When a two-dimensional (2D) nanosheet of 3R-MoSe2 [R3m] (number of layers: 1) is calculated with r2SCAN, the CBM effective mass is 0.56 m_0.

We ran LDA on the point defect As(Te) (site 5 of 5) in Bi2Sb4Te9 [P-3m1] (As doping level: 11.1%) and found that its calculated energy separation between the highest filled and lowest empty states is 0.000 eV.

We ran rev-vdW-DF2 on the (001) surface of rock-salt LaSb [Fm-3m] (16.4 Å film) (remark: doubtful) and found that its density of states within about 0.2 eV of the Fermi energy is 0.118 states/eV per atom.

When InGa2Al3As4P2 [P1] is calculated with MACE-MPA-0+D3(BJ) (machine-learned potential), the enthalpy of formation is -0.38 eV atom⁻¹.

We ran r2SCAN+D3(BJ) on the point defect Nb(W) (site 2 of 4) in W2SeTe3 [Pm] (Nb doping level: 12.5%) and found that its lattice parameter a is 6.300 Å, its cell parameter along the b axis is 3.416 Å, its length of lattice vector c is 13.95 Å, its ⟨d⟩ from the doped site to its 8 NNs is 2.816 Å and its relative change in mean atomic volume is 0.200 %.

We ran PBEsol on the (100) face of scandium aluminum nitride (Sc2AlN3) [C2/m] (film 9.2 angstroms in thickness) and found that its EA is 3.35 eV.

When the (001) B20 CoGe surface [P2_13] (film 6.9 angstroms in thickness) is calculated with r2SCAN, the max. atomic spin moment m_s is 1.192 μ_B.

When vanadium replacing Mo (site 1 of 3) in molybdenum rhenium sulfide (Mo3ReS8) [Pmm2] (1-in-6 replacement) is calculated with r2SCAN+rVV10, the density of states within about 0.4 eV of the Fermi energy is 0.241 states/eV per atom.